Calculated properties

gaseous HfS2, name: hafnium disulfide
functional: binary-encounter-Bethe (BEB) theory on Hartree-Fock orbitals with an ωB97M-V threshold
remark: not checked against measurements; Hartree-Fock's electronic state may differ from DFT's
σ_ion (total, electron impact, 10 eV): 0.481 Å²
σ_ion (total, electron impact, 12 eV): 2.40 Å²
σ_ion (total, electron impact, 15 eV): 5.31 Å²
σ_ion (total, electron impact, 20 eV): 8.69 Å²
σ_ion (total, electron impact, 30 eV): 12.2 Å²
σ_ion (total, electron impact, 50 eV): 13.9 Å²

gaseous As(OEt)3, name: triethoxyarsine
functional: binary-encounter-Bethe (BEB) theory on Hartree-Fock orbitals with an ωB97M-V threshold
remark: not checked against measurements
σ_ion (total, electron impact, 10 eV): 0.0783 Å²
σ_ion (total, electron impact, 12 eV): 0.364 Å²
σ_ion (total, electron impact, 15 eV): 1.86 Å²
σ_ion (total, electron impact, 20 eV): 6.45 Å²
σ_ion (total, electron impact, 30 eV): 14.1 Å²
σ_ion (total, electron impact, 50 eV): 21.0 Å²

gaseous TeS2, name: tellurium disulfide
functional: binary-encounter-Bethe (BEB) theory on Hartree-Fock orbitals with an ωB97M-V threshold
remark: not checked against measurements
σ_ion (total, electron impact, 10 eV): 0.163 Å²
σ_ion (total, electron impact, 12 eV): 1.25 Å²
σ_ion (total, electron impact, 15 eV): 3.27 Å²
σ_ion (total, electron impact, 20 eV): 6.29 Å²
σ_ion (total, electron impact, 30 eV): 9.76 Å²
σ_ion (total, electron impact, 50 eV): 11.9 Å²

gaseous WOF, name: fluorooxotungsten
functional: binary-encounter-Bethe (BEB) theory on Hartree-Fock orbitals with an ωB97M-V threshold
remark: not checked against measurements; Hartree-Fock's electronic state may differ from DFT's
σ_ion (total, electron impact, 10 eV): 0.0481 Å²
σ_ion (total, electron impact, 12 eV): 0.260 Å²
σ_ion (total, electron impact, 15 eV): 0.816 Å²
σ_ion (total, electron impact, 20 eV): 2.11 Å²
σ_ion (total, electron impact, 30 eV): 4.12 Å²
σ_ion (total, electron impact, 50 eV): 5.88 Å²

gaseous SbH2Et, name: ethyldihydridoantimony
functional: binary-encounter-Bethe (BEB) theory on Hartree-Fock orbitals with an ωB97M-V threshold
remark: not checked against measurements
σ_ion (total, electron impact, 10 eV): 0.267 Å²
σ_ion (total, electron impact, 12 eV): 0.865 Å²
σ_ion (total, electron impact, 15 eV): 2.31 Å²
σ_ion (total, electron impact, 20 eV): 4.95 Å²
σ_ion (total, electron impact, 30 eV): 8.47 Å²
σ_ion (total, electron impact, 50 eV): 10.8 Å²

gaseous InH(OH), name: hydrido(hydroxo)indium
functional: binary-encounter-Bethe (BEB) theory on Hartree-Fock orbitals with an ωB97M-V threshold
remark: not checked against measurements
σ_ion (total, electron impact, 10 eV): 0.272 Å²
σ_ion (total, electron impact, 12 eV): 0.562 Å²
σ_ion (total, electron impact, 15 eV): 1.29 Å²
σ_ion (total, electron impact, 20 eV): 2.57 Å²
σ_ion (total, electron impact, 30 eV): 4.23 Å²
σ_ion (total, electron impact, 50 eV): 5.83 Å²

gaseous InH3(OH2), name: aquatrihydridoindium
functional: binary-encounter-Bethe (BEB) theory on Hartree-Fock orbitals with an ωB97M-V threshold
remark: not checked against measurements
σ_ion (total, electron impact, 10 eV): 0.00477 Å²
σ_ion (total, electron impact, 12 eV): 0.730 Å²
σ_ion (total, electron impact, 15 eV): 1.79 Å²
σ_ion (total, electron impact, 20 eV): 3.41 Å²
σ_ion (total, electron impact, 30 eV): 5.57 Å²
σ_ion (total, electron impact, 50 eV): 7.41 Å²

gaseous SiH(NEt2), name: (diethylamido)hydridosilicon
functional: binary-encounter-Bethe (BEB) theory on Hartree-Fock orbitals with an ωB97M-V threshold
remark: not checked against measurements
σ_ion (total, electron impact, 10 eV): 0.539 Å²
σ_ion (total, electron impact, 12 eV): 1.34 Å²
σ_ion (total, electron impact, 15 eV): 2.84 Å²
σ_ion (total, electron impact, 20 eV): 6.43 Å²
σ_ion (total, electron impact, 30 eV): 11.7 Å²
σ_ion (total, electron impact, 50 eV): 15.8 Å²

gaseous LuH3, name: lutetium trihydride
functional: binary-encounter-Bethe (BEB) theory on Hartree-Fock orbitals with an ωB97M-V threshold
remark: not checked against measurements; Hartree-Fock's electronic state may differ from DFT's
σ_ion (total, electron impact, 10 eV): 0.0863 Å²
σ_ion (total, electron impact, 12 eV): 0.803 Å²
σ_ion (total, electron impact, 15 eV): 2.09 Å²
σ_ion (total, electron impact, 20 eV): 3.65 Å²
σ_ion (total, electron impact, 30 eV): 5.25 Å²
σ_ion (total, electron impact, 50 eV): 6.19 Å²

gaseous Y(tBu)Cl2, name: (tert-butyl)dichloroyttrium
functional: binary-encounter-Bethe (BEB) theory on Hartree-Fock orbitals with an ωB97M-V threshold
remark: not checked against measurements; Hartree-Fock's electronic state may differ from DFT's
σ_ion (total, electron impact, 10 eV): 0.426 Å²
σ_ion (total, electron impact, 12 eV): 0.846 Å²
σ_ion (total, electron impact, 15 eV): 3.19 Å²
σ_ion (total, electron impact, 20 eV): 8.05 Å²
σ_ion (total, electron impact, 30 eV): 14.6 Å²
σ_ion (total, electron impact, 50 eV): 20.0 Å²

gaseous ZrCl4(SMe2), name: tetrachloro(dimethyl sulfide)zirconium
functional: binary-encounter-Bethe (BEB) theory on Hartree-Fock orbitals with an ωB97M-V threshold
remark: not checked against measurements; Hartree-Fock's electronic state may differ from DFT's
σ_ion (total, electron impact, 10 eV): 0.000541 Å²
σ_ion (total, electron impact, 12 eV): 0.320 Å²
σ_ion (total, electron impact, 15 eV): 2.61 Å²
σ_ion (total, electron impact, 20 eV): 8.52 Å²
σ_ion (total, electron impact, 30 eV): 16.5 Å²
σ_ion (total, electron impact, 50 eV): 23.0 Å²

gaseous GeHBr2, name: dibromogermyl radical
functional: binary-encounter-Bethe (BEB) theory on Hartree-Fock orbitals with an ωB97M-V threshold
remark: not checked against measurements
σ_ion (total, electron impact, 10 eV): 0.131 Å²
σ_ion (total, electron impact, 12 eV): 0.546 Å²
σ_ion (total, electron impact, 15 eV): 2.46 Å²
σ_ion (total, electron impact, 20 eV): 5.53 Å²
σ_ion (total, electron impact, 30 eV): 9.14 Å²
σ_ion (total, electron impact, 50 eV): 11.4 Å²

gaseous MoCl3Br, name: bromotrichloromolybdenum
functional: binary-encounter-Bethe (BEB) theory on Hartree-Fock orbitals with an ωB97M-V threshold
remark: not checked against measurements; Hartree-Fock's electronic state may differ from DFT's
σ_ion (total, electron impact, 10 eV): 0.152 Å²
σ_ion (total, electron impact, 12 eV): 0.471 Å²
σ_ion (total, electron impact, 15 eV): 1.96 Å²
σ_ion (total, electron impact, 20 eV): 6.15 Å²
σ_ion (total, electron impact, 30 eV): 11.5 Å²
σ_ion (total, electron impact, 50 eV): 15.7 Å²

gaseous SnF(OH)2, name: fluorodihydroxotin
functional: binary-encounter-Bethe (BEB) theory on Hartree-Fock orbitals with an ωB97M-V threshold
remark: not checked against measurements
σ_ion (total, electron impact, 10 eV): 0.0218 Å²
σ_ion (total, electron impact, 12 eV): 0.168 Å²
σ_ion (total, electron impact, 15 eV): 0.500 Å²
σ_ion (total, electron impact, 20 eV): 1.79 Å²
σ_ion (total, electron impact, 30 eV): 4.20 Å²
σ_ion (total, electron impact, 50 eV): 6.47 Å²

gaseous RuBr2(CO)4, name: dibromotetracarbonylruthenium
functional: binary-encounter-Bethe (BEB) theory on Hartree-Fock orbitals with an ωB97M-V threshold
remark: not checked against measurements; Hartree-Fock's electronic state may differ from DFT's
σ_ion (total, electron impact, 10 eV): 0.171 Å²
σ_ion (total, electron impact, 12 eV): 1.40 Å²
σ_ion (total, electron impact, 15 eV): 3.95 Å²
σ_ion (total, electron impact, 20 eV): 7.78 Å²
σ_ion (total, electron impact, 30 eV): 14.4 Å²
σ_ion (total, electron impact, 50 eV): 20.2 Å²

gaseous WH2F2, name: difluorodihydridotungsten
functional: binary-encounter-Bethe (BEB) theory on Hartree-Fock orbitals with an ωB97M-V threshold
remark: not checked against measurements; Hartree-Fock's electronic state may differ from DFT's; a ground state's spin is unsure
σ_ion (total, electron impact, 10 eV): 0.0647 Å²
σ_ion (total, electron impact, 12 eV): 0.197 Å²
σ_ion (total, electron impact, 15 eV): 0.683 Å²
σ_ion (total, electron impact, 20 eV): 1.93 Å²
σ_ion (total, electron impact, 30 eV): 4.21 Å²
σ_ion (total, electron impact, 50 eV): 6.19 Å²

gaseous acac, name: the neutral radical of the acetylacetonato ligand
functional: binary-encounter-Bethe (BEB) theory on Hartree-Fock orbitals with an ωB97M-V threshold
remark: not checked against measurements
σ_ion (total, electron impact, 10 eV): 0.0102 Å²
σ_ion (total, electron impact, 12 eV): 0.116 Å²
σ_ion (total, electron impact, 15 eV): 0.760 Å²
σ_ion (total, electron impact, 20 eV): 3.02 Å²
σ_ion (total, electron impact, 30 eV): 7.27 Å²
σ_ion (total, electron impact, 50 eV): 11.4 Å²

gaseous AsHBr2, name: dibromoarsine
functional: binary-encounter-Bethe (BEB) theory on Hartree-Fock orbitals with an ωB97M-V threshold
remark: not checked against measurements
σ_ion (total, electron impact, 10 eV): 0.00742 Å²
σ_ion (total, electron impact, 12 eV): 0.571 Å²
σ_ion (total, electron impact, 15 eV): 2.49 Å²
σ_ion (total, electron impact, 20 eV): 5.70 Å²
σ_ion (total, electron impact, 30 eV): 9.38 Å²
σ_ion (total, electron impact, 50 eV): 11.8 Å²

gaseous IrOBr4, name: tetrabromooxoiridium
functional: binary-encounter-Bethe (BEB) theory on Hartree-Fock orbitals with an ωB97M-V threshold
remark: not checked against measurements; its ionization threshold is unsure; Hartree-Fock's electronic state may differ from DFT's
σ_ion (total, electron impact, 10 eV): 0.0149 Å²
σ_ion (total, electron impact, 12 eV): 0.866 Å²
σ_ion (total, electron impact, 15 eV): 3.61 Å²
σ_ion (total, electron impact, 20 eV): 8.48 Å²
σ_ion (total, electron impact, 30 eV): 14.8 Å²
σ_ion (total, electron impact, 50 eV): 19.7 Å²

gaseous Zn(OH)(dmap), name: (1-dimethylamino-2-propoxo)(hydroxo)zinc
functional: binary-encounter-Bethe (BEB) theory on Hartree-Fock orbitals with an ωB97M-V threshold
remark: not checked against measurements
σ_ion (total, electron impact, 10 eV): 0.135 Å²
σ_ion (total, electron impact, 12 eV): 0.503 Å²
σ_ion (total, electron impact, 15 eV): 1.82 Å²
σ_ion (total, electron impact, 20 eV): 5.59 Å²
σ_ion (total, electron impact, 30 eV): 11.9 Å²
σ_ion (total, electron impact, 50 eV): 18.0 Å²

gaseous TiFCl2, name: dichlorofluorotitanium
functional: binary-encounter-Bethe (BEB) theory on Hartree-Fock orbitals with an ωB97M-V threshold
remark: not checked against measurements; Hartree-Fock's electronic state may differ from DFT's
σ_ion (total, electron impact, 10 eV): 0.0689 Å²
σ_ion (total, electron impact, 12 eV): 0.424 Å²
σ_ion (total, electron impact, 15 eV): 1.41 Å²
σ_ion (total, electron impact, 20 eV): 3.76 Å²
σ_ion (total, electron impact, 30 eV): 6.96 Å²
σ_ion (total, electron impact, 50 eV): 9.59 Å²

gaseous MoCl4(NCMe)2, name: bis(acetonitrile)tetrachloromolybdenum
functional: binary-encounter-Bethe (BEB) theory on Hartree-Fock orbitals with an ωB97M-V threshold
remark: not checked against measurements; its ionization threshold is unsure; Hartree-Fock's electronic state may differ from DFT's
σ_ion (total, electron impact, 10 eV): 0.259 Å²
σ_ion (total, electron impact, 12 eV): 1.38 Å²
σ_ion (total, electron impact, 15 eV): 4.96 Å²
σ_ion (total, electron impact, 20 eV): 11.5 Å²
σ_ion (total, electron impact, 30 eV): 20.8 Å²
σ_ion (total, electron impact, 50 eV): 28.3 Å²

gaseous NMe2, name: dimethylaminyl radical
functional: binary-encounter-Bethe (BEB) theory on Hartree-Fock orbitals with an ωB97M-V threshold
remark: not checked against measurements; its ionization threshold is unsure
σ_ion (total, electron impact, 10 eV): 0.0345 Å²
σ_ion (total, electron impact, 12 eV): 0.196 Å²
σ_ion (total, electron impact, 15 eV): 0.669 Å²
σ_ion (total, electron impact, 20 eV): 2.14 Å²
σ_ion (total, electron impact, 30 eV): 4.61 Å²
σ_ion (total, electron impact, 50 eV): 6.84 Å²

gaseous ZnMe(StBu), name: (tert-butanethiolato)(methyl)zinc
functional: binary-encounter-Bethe (BEB) theory on Hartree-Fock orbitals with an ωB97M-V threshold
remark: not checked against measurements
σ_ion (total, electron impact, 10 eV): 0.395 Å²
σ_ion (total, electron impact, 12 eV): 1.26 Å²
σ_ion (total, electron impact, 15 eV): 3.21 Å²
σ_ion (total, electron impact, 20 eV): 7.63 Å²
σ_ion (total, electron impact, 30 eV): 13.9 Å²
σ_ion (total, electron impact, 50 eV): 19.0 Å²

gaseous RuBr2(CO)2, name: dibromodicarbonylruthenium
functional: binary-encounter-Bethe (BEB) theory on Hartree-Fock orbitals with an ωB97M-V threshold
remark: not checked against measurements; Hartree-Fock's electronic state may differ from DFT's
σ_ion (total, electron impact, 10 eV): 0.235 Å²
σ_ion (total, electron impact, 12 eV): 1.13 Å²
σ_ion (total, electron impact, 15 eV): 3.30 Å²
σ_ion (total, electron impact, 20 eV): 6.78 Å²
σ_ion (total, electron impact, 30 eV): 11.9 Å²
σ_ion (total, electron impact, 50 eV): 16.1 Å²

gaseous InMe(OMe)2, name: dimethoxo(methyl)indium
functional: binary-encounter-Bethe (BEB) theory on Hartree-Fock orbitals with an ωB97M-V threshold
remark: not checked against measurements
σ_ion (total, electron impact, 10 eV): 0.0625 Å²
σ_ion (total, electron impact, 12 eV): 0.440 Å²
σ_ion (total, electron impact, 15 eV): 1.62 Å²
σ_ion (total, electron impact, 20 eV): 4.66 Å²
σ_ion (total, electron impact, 30 eV): 9.39 Å²
σ_ion (total, electron impact, 50 eV): 13.9 Å²

gaseous MoCl2(NH2), name: amidodichloromolybdenum
functional: binary-encounter-Bethe (BEB) theory on Hartree-Fock orbitals with an ωB97M-V threshold
remark: not checked against measurements; Hartree-Fock's electronic state may differ from DFT's
σ_ion (total, electron impact, 10 eV): 0.0987 Å²
σ_ion (total, electron impact, 12 eV): 0.343 Å²
σ_ion (total, electron impact, 15 eV): 1.87 Å²
σ_ion (total, electron impact, 20 eV): 5.02 Å²
σ_ion (total, electron impact, 30 eV): 9.12 Å²
σ_ion (total, electron impact, 50 eV): 12.4 Å²

gaseous CuCl(py), name: chloro(pyridine)copper
functional: binary-encounter-Bethe (BEB) theory on Hartree-Fock orbitals with an ωB97M-V threshold
remark: not checked against measurements; its ionization threshold is unsure; Hartree-Fock's electronic state may differ from DFT's
σ_ion (total, electron impact, 10 eV): 0.472 Å²
σ_ion (total, electron impact, 12 eV): 1.40 Å²
σ_ion (total, electron impact, 15 eV): 3.15 Å²
σ_ion (total, electron impact, 20 eV): 6.19 Å²
σ_ion (total, electron impact, 30 eV): 11.2 Å²
σ_ion (total, electron impact, 50 eV): 16.0 Å²

gaseous FeF(CO), name: carbonylfluoroiron
functional: binary-encounter-Bethe (BEB) theory on Hartree-Fock orbitals with an ωB97M-V threshold
remark: not checked against measurements; its ionization threshold is unsure; Hartree-Fock's electronic state may differ from DFT's
σ_ion (total, electron impact, 10 eV): 0.0940 Å²
σ_ion (total, electron impact, 12 eV): 0.239 Å²
σ_ion (total, electron impact, 15 eV): 0.439 Å²
σ_ion (total, electron impact, 20 eV): 1.37 Å²
σ_ion (total, electron impact, 30 eV): 3.32 Å²
σ_ion (total, electron impact, 50 eV): 5.32 Å²

gaseous InMe3(NCMe), name: (acetonitrile)trimethylindium
functional: binary-encounter-Bethe (BEB) theory on Hartree-Fock orbitals with an ωB97M-V threshold
remark: not checked against measurements
σ_ion (total, electron impact, 10 eV): 0.759 Å²
σ_ion (total, electron impact, 12 eV): 1.58 Å²
σ_ion (total, electron impact, 15 eV): 3.49 Å²
σ_ion (total, electron impact, 20 eV): 7.72 Å²
σ_ion (total, electron impact, 30 eV): 13.8 Å²
σ_ion (total, electron impact, 50 eV): 19.0 Å²

gaseous GeHEt3, name: triethylgermane
functional: binary-encounter-Bethe (BEB) theory on Hartree-Fock orbitals with an ωB97M-V threshold
remark: not checked against measurements
σ_ion (total, electron impact, 10 eV): 0.138 Å²
σ_ion (total, electron impact, 12 eV): 0.859 Å²
σ_ion (total, electron impact, 15 eV): 2.68 Å²
σ_ion (total, electron impact, 20 eV): 7.39 Å²
σ_ion (total, electron impact, 30 eV): 14.2 Å²
σ_ion (total, electron impact, 50 eV): 19.7 Å²

gaseous SnO, name: tin monoxide
functional: binary-encounter-Bethe (BEB) theory on Hartree-Fock orbitals with an ωB97M-V threshold
remark: not checked against measurements; its ionization threshold is unsure
σ_ion (total, electron impact, 10 eV): 0.0219 Å²
σ_ion (total, electron impact, 12 eV): 0.488 Å²
σ_ion (total, electron impact, 15 eV): 1.38 Å²
σ_ion (total, electron impact, 20 eV): 2.76 Å²
σ_ion (total, electron impact, 30 eV): 4.39 Å²
σ_ion (total, electron impact, 50 eV): 5.55 Å²